Simulation summary

LDA (VWN) gives cerium zirconium oxide (Ce2ZrO6) (space group P-3m1, #164) a calculated band gap of 1.73 eV. r2SCAN+rVV10 predicts that PdNiGe2 (space group P21/m) has a DOS within ~0.2 eV of EF of 0.329 states/eV per atom. GFN1-xTB (tight binding) gives GaAlP2 (space group P-4m2) (-2.4% biaxial strain in the (100) plane, other dimensions held) a strain energy of 13.41 meV per atom and a mean in-plane stress σ∥ (positive = tensile) of -4.383 GPa. GGA-PBEsol predicts that scandium indium nitride (Sc5InN6) (space group C2/m, #12) has a unit-cell parameter a of 16.48 Å, a b lattice parameter of 3.187 Å, a lattice parameter c of 5.507 Å, a crystallographic density Dx of 5.155 g/cc, a ⟨dNN⟩ of 2.217 Å and a β (conventional cell) of 109.3 deg. GGA-PBEsol gives Zr4CN3 (space group Cmmm) (-0.75% biaxial strain in the (001) plane) a calculated band gap of 0.00 eV. r²SCAN gives 6H-silicon carbide (space group P63mc, #186) (started as P63mc) (remark: doubtful: it includes the strain energy of another functional's geometry) an E − EWZ of -3.87 meV per atom. GLLB-SC gives GeSi2O6 (space group C222, #21) (+1% uniaxial strain along [001], other dimensions held) (remark: doubtful) a hole effective mass (harmonic mean over directions) of 3.059 m₀. HSE06@PBE gives B1 sodium chloride a calculated direct band gap of 6.247 eV. In experiments on NaCl (Fm-3m), the band gap is 8.5 eV (NaCl structure, approximate value). rev-vdW-DF2 predicts that Sn6O5Se (space group Amm2, #38) has a volume of 19.8 Å3/atom. HSE03 gives ZrS2 (space group P-3m1) a calculated direct band gap of 2.094 eV. PET-MAD-S 1.6+D3(BJ) (machine-learned potential) predicts that Al2Ga4P3As3 (space group P1, #1) has a volume of 21.2 Å3/atom. Stillinger-Weber (force field) predicts that cadmium zinc sulfide (CdZnS2) (space group P3m1, #156) has a volume of 22.1 Å3/atom.